Task: estimate the rev-vdW-DF2//r2SCAN+rVV10 result for the reaction HfCp2Me2 → Hf(C5H5)2Me* + Me* (HfCp2Me2 = bis(cyclopentadienyl)dimethylhafnium) at a full inhibitor layer of bis(dimethylamino)dimethylsilane (bound by SiMe2(NMe2)2 → SiC4H12N* + C2H6N*; 1.3 per nm²) on clean (110) facet of W (1.48 nm² supercell) (remark: not checked against measurements; an unconfirmed saddle; the inhibitors move aside, over an unknown barrier).
Answer: E$_{TS}$ relative to the separated reactants 1.65 eV, ΔE‡ (from the adsorbed state) 2.29 eV and shift of the transition-state energy by the inhibitor, inhibited less uninhibited surface, each at its best site 3.53 eV

Task: estimate the r²SCAN result for heavily tellurium-doped 3C-SiC (F-43m) with 1.56% silicon-site substitution (7.6×10²⁰ cm⁻³) (regularly spaced neutral dopants, constrained to the pristine r2SCAN cell, no SO coupling) (remark: the same calculation in HSE06 missed its lab check).
Answer: calculated change in E$_g$ on adding as many electrons to the undoped host in jellium -0.013 eV, Drude effective mass of the pure host with as many conduction electrons on a homogeneous positive background 0.371 m_e and unscreened plasma energy E$_p$ of the undoped host with an equal conduction-electron density on a uniform positive background 2.37 eV

Task: estimate the HSE result for Cd on Si's site in beta-Si3N4 (space group P63/m).
Answer: ZPL of the conduction-band-to-defect transition (initial charge state -1) 4.32 eV, reorganisation energy λ for electron capture by a centre of charge -1 0.87 eV, ⟨ħω⟩ (e⁻ capture, initial q = -1) 93 meV, lower bound on the Huang–Rhys factor S for electron capture in charge state -1 9.4, classical CC-diagram barrier to nonradiative electron trapping by a defect of charge -1 3.44 eV and PL band maximum ħω_max for radiative capture of a CBM electron in charge state -1 3.45 eV

Q: What does harmonic transition-state theory on RPBE//rev-vdW-DF2 give for the reaction CH3CH* + O* → CH2CH* + OH* on Ir(111)?
A: The log10 of the site-normalized forward rate constant in s⁻¹ at unit coverages, 200 °C is 2.4, the log10 of the site-normalized forward rate constant in s⁻¹ at unit coverages, 300 °C is 4.2, the log10 of the site-normalized forward rate constant in s⁻¹ at unit coverages, 400 °C is 5.5 and the log10 of the site-normalized backward rate constant in s⁻¹ at unit coverages, 300 °C is 4.9.